First-principles data

DFT-HSE06 predicts that Br3ClFr4 (#221) has a cell volume per atom of 51.1 A^3/atom.